First-principles data

We ran DFT (r2SCAN) on Hf4Ni2SbP (Pm) and found that its reflectivity (450 nm) is 41 %, its reflectivity (550 nm) is 41 %, its reflectivity (633 nm) is 45 % and its reflectivity (650 nm) is 46 %.
We ran DFT (r2SCAN) on orthorhombic YNb₂Ru₅B₂ (Cmmm) and found that its reflectivity (450 nm) is 57 %, its reflectivity (550 nm) is 56 %, its reflectivity (633 nm) is 56 % and its reflectivity (650 nm) is 56 %.
When SrYGa3 (Cmcm) is calculated with DFT (r2SCAN), the reflectivity (450 nm) is 41 %, the reflectivity (550 nm) is 51 %, the reflectivity (633 nm) is 51 % and the reflectivity (650 nm) is 50 %.
When gamma-Ga (Cmcm) is calculated with DFT (r2SCAN), the reflectivity (450 nm) is 85 %, the reflectivity (550 nm) is 85 %, the reflectivity (633 nm) is 85 % and the reflectivity (650 nm) is 85 %.
When tetragonal HfZr₂Zn₂ (P4/mbm) is calculated with DFT (r2SCAN), the reflectivity (450 nm) is 36 %, the reflectivity (550 nm) is 40 %, the reflectivity (633 nm) is 48 % and the reflectivity (650 nm) is 49 %.
We ran DFT (r2SCAN) on tetragonal Pd₄Ag₃Zn (I4/mmm) and found that its reflectivity (450 nm) is 55 %, its reflectivity (550 nm) is 60 %, its reflectivity (633 nm) is 61 % and its reflectivity (650 nm) is 61 %.
When orthorhombic Hf₃NiIr₂ZnGa₂ (Amm2) is calculated with DFT (r2SCAN), the reflectivity (450 nm) is 50 %, the reflectivity (550 nm) is 50 %, the reflectivity (633 nm) is 52 % and the reflectivity (650 nm) is 52 %.
When orthorhombic La₃Ga₃Al₈ (Immm) is calculated with DFT (r2SCAN), the reflectivity (450 nm) is 64 %, the reflectivity (550 nm) is 63 %, the reflectivity (633 nm) is 64 % and the reflectivity (650 nm) is 64 %.
We ran DFT (r2SCAN) on rhombohedral Ba₃Pd₂Ag (R-3c) and found that its reflectivity (450 nm) is 33 %, its reflectivity (550 nm) is 38 %, its reflectivity (633 nm) is 42 % and its reflectivity (650 nm) is 45 %.
When hexagonal PrNi₅ (P6/mmm) is calculated with DFT (r2SCAN), the reflectivity (450 nm) is 59 %, the reflectivity (550 nm) is 63 %, the reflectivity (633 nm) is 64 % and the reflectivity (650 nm) is 64 %.
When tetragonal GaAl₈ (I4/mmm) is calculated with DFT (r2SCAN), the reflectivity (450 nm) is 91 %, the reflectivity (550 nm) is 89 %, the reflectivity (633 nm) is 87 % and the reflectivity (650 nm) is 87 %.
When orthorhombic Pd₂RhSe₂ (Ibam) is calculated with DFT (r2SCAN), the reflectivity (450 nm) is 54 %, the reflectivity (550 nm) is 57 %, the reflectivity (633 nm) is 57 % and the reflectivity (650 nm) is 57 %.